Computed values

1. AuGaSiO5 in No. 39: r2SCAN density 5.15 g/cm³, energy above competing phases 82 meV/atom, cohesive energy 4.89 eV/atom
2. YFeRhSi2 in No. 129: r2SCAN density 6.34 g/cm³, energy above competing phases 12 meV/atom, cohesive energy 5.59 eV/atom, states at Fermi level 0.29 per eV per atom
3. Cu2MgSiTe4 in No. 12: r2SCAN+rVV10 density 5.60 g/cm³, energy above competing phases 147 meV/atom, cohesive energy 3.31 eV/atom
4. BaYCuO3 in No. 15: r2SCAN density 5.20 g/cm³, energy above competing phases 72 meV/atom, cohesive energy 5.74 eV/atom
5. YbSiBr6 in No. 2: r2SCAN+rVV10 density 4.01 g/cm³, energy above competing phases 30 meV/atom, cohesive energy 3.37 eV/atom, states at Fermi level 0.62 per eV per atom
6. Ni2Pt3 in Cmmm: r2SCAN density 17.11 g/cm³, energy above competing phases 28 meV/atom, cohesive energy 5.37 eV/atom, states at Fermi level 1.15 per eV per atom
7. ZrFe2Cu in No. 160: r2SCAN density 7.74 g/cm³, energy above competing phases 69 meV/atom, cohesive energy 4.83 eV/atom, states at Fermi level 0.55 per eV per atom
8. Ti5VN8 in No. 216: r2SCAN density 4.48 g/cm³, energy above competing phases 151 meV/atom, cohesive energy 6.21 eV/atom, states at Fermi level 0.40 per eV per atom